Compound; Symmetry; Theory; Enthalpy of formation [eV atom⁻¹]
SbPS4 (antimony thiophosphate); C2221; HSE06; -0.21